First-principles data

formula	symmetry	system	functional	remark	result
Ba5Se2S2Te	Cm	-	PET-OMAD-S (machine-learned potential)	-	bulk modulus B0 38 GPa
intermetallic YbMgSn	P31m	neutral Yb vacancy, 27 atoms per supercell, pure elements as reference	HSE	doubtful: it includes the strain energy of another functional's geometry	formation energy E_f 2.7 eV